First-principles data

crystal & symmetry & case & theory & remark & result \\
\hline
ordered InP$_{0.75}$Sb$_{0.25}$ & #121 & - & GFN1-xTB (tight binding) & without LO-TO splitting & maximum zone-center phonon frequency (no LO-TO splitting) 336 cm⁻¹ \\
silver vanadium selenide (Ag$_3$VSe$_4$) & #215 & - & r2SCAN & - & lowest Γ-point phonon frequency excluding acoustic modes (imaginary reported as negative) 32.76 cm⁻¹ \\
Hf$_2$SnS$_2$Se$_4$ & #156 & (0001) in-plane biaxial strain of +1.5% & PET-OMAD-S+D3(BJ) (machine-learned potential) & - & strain energy 4.229 meV/atom; mean biaxial stress (tension positive) 2.013 GPa \\
lanthanum indium telluride (LaInTe) & #129 & - & PBEsol & - & enthalpy of formation -1.0 eV atom⁻¹ \\
CsRbLi$_2$SnSe$_4$ & #3 & - & PBEsol & - & electron effective mass 0.32 m_0 \\
Ga$_2$AlNAs$_2$ & #119 & - & HSE06 & - & enthalpy of formation -0.3 eV atom⁻¹ \\
ordered Ba$_{0.5}$Sr$_{1.5}$Zn & #99 & +2% uniaxial strain parallel to [001] & PBEsol & - & atomic volume 37 Å3/atom \\
Ta2O5 & Cmmm & +3.6% biaxial strain in the (100) plane, other dimensions held & PBEsol & - & strain energy 59.99 meV/atom; mean biaxial stress (tension positive) 17.75 GPa \\
RaPbSe2 & R-3m & - & r2SCAN & - & atomic volume 35 Å3/atom \\
HfPbGe2O8 & Cmmm & - & LDA & - & electron effective mass 0.25 m_0 \\
zinc scandium selenide (ZnScSe$_2$) & #166 & - & PBEsol & - & bulk resistivity × MFP, basal plane 27.03 10⁻¹⁶ Ω m²; ρλ figure of merit for c-axis transport 13.32 10⁻¹⁶ Ω m² \\
InGaPSb & P21/m & - & PBEsol & - & average distance from the Ga site to its 4 nearest neighbors 2.473 Å \\
1T-HfTe2 & P-3m1 & at 1.5 GPa & LDA & without LO-TO splitting & maximum zone-center phonon frequency (no LO-TO splitting) 191 cm⁻¹ \\
sodium lithium lanthanum phosphide (NaLi$_2$LaP$_2$) & #164 & - & SCAN0 & - & calculated electronic band gap 2.1 eV \\
InAl$_2$SbAs$_2$ & #8 & - & HSE06 & doubtful: it includes the strain energy of another functional's geometry & enthalpy of formation -0.4 eV atom⁻¹ \\
scandium zirconium nitride (ScZrN) & #187 & - & r²SCAN+SOC & - & enthalpy of formation -1.4 eV atom⁻¹ \\
ordered Mg$_{0.25}$Cd$_{0.25}$Zn$_{0.5}$Se$_{0.25}$S$_{0.75}$ & #8 & - & WC & doubtful: it includes the strain energy of another functional's geometry & mixing energy relative to MgCdZn$_2$Se$_4$ and MgCdZn$_2$S$_4$ in the I$\bar{4}$2m structure 4.076 meV/atom \\
ordered Mg$_{0.5}$Zn$_{0.5}$S$_{0.5}$Se$_{0.5}$ & #160 & - & CHGNet 0.3.0 (machine-learned potential) & - & atomic volume 23 Å3/atom \\
InAu2Sb & Pm & - & r²SCAN+SOC & - & N(E) within ~0.2 eV of E$_F$ 0.386 states/eV per atom; average v$_F$ 9.073 10⁵ m/s \\
K4Na4OSSe2 & I4mm & - & MACE-MPA-0 (machine-learned potential) & - & enthalpy of formation -1.1 eV atom⁻¹ \\
CdHgZn2Se4 & R3m & - & PBEsol & - & shear modulus (VRH average) 19.41 GPa; Young's modulus (Voigt–Reuss–Hill average) 52.24 GPa; C$_{11}$ 84.33 GPa; C$_{12}$ 41.34 GPa; C$_{13}$ 39.33 GPa; C$_{33}$ 101.1 GPa \\
Ag$_2$CdGeSe$_4$ & #82 & - & PET-MAD-S 1.6 (machine-learned potential) & without LO-TO splitting & maximum zone-center phonon frequency (no LO-TO splitting) 251 cm⁻¹ \\
Sr$_2$Ca$_4$TeSe$_4$S & #5 & - & mTASK & doubtful & electron effective mass 0.41 m_0 \\
Rh-Cu-Al compound Rh$_2$CuAl & #123 & - & HSEsol & - & atomic volume 13 Å3/atom \\